{"compound": "AuNbTa", "space_group": "P4/nmm", "method": "optPBE-vdW", "remark": "doubtful: it includes the strain energy of another functional's geometry", "energy of mixing from Nb2Au and Ta2Au in the P4/nmm structure [meV/atom]": 0.146}